We ran DFT-r2SCAN on an O atom (bonded to 1 Ga and 3 Zn; 3.79 Å from the defect) at interstitial H (charge -1; as a hydroxyl; nearest metals In at 2.5 Å, Ga at 2.5 Å, Ga at 2.6 Å, Zn at 2.6 Å and In at 3.1 Å) in a-InGaZnO4 (low density, 5.53 g/cc) (remark: not checked against measurements; a learned potential made the glass; metals trap two of the electrons, and in HSE06 such forms are almost never as stable as charge +1; includes a lasting rearrangement of the glass; without the cell's charged background, about 0.2 eV higher per unit of positive charge; with the core hole its sign may differ) and found that its initial-state O 1s core-level binding energy shift relative to the O average in the defect-free film is -0.08 eV and its O 1s binding energy shift without final-state effects, relative to the same atom in the absence of the defect is -0.03 eV.
We ran r2SCAN+rVV10 on the reaction toluidine → C7H8N* + H* (by N-H scission, opening one of the surface's Si-O bonds; toluidine = p-toluidine) on methylated amorphous SiO2 (a model of SiOCH), with 2.8 Si-CH3 and 1.4 OH per nm² (1.45 nm² cell) (remark: one patch of a glass that a learned potential made; the slab may have a lower form) and found that its net Bader charge of the reacting Si atom at the TS is 3.32 e, its net Bader charge of the reacting O atom at the TS is -1.55 e, its net Bader charge of the reacting N atom at the TS is -1.48 e and its net Bader charge of the reacting H atom at the TS is 0.58 e.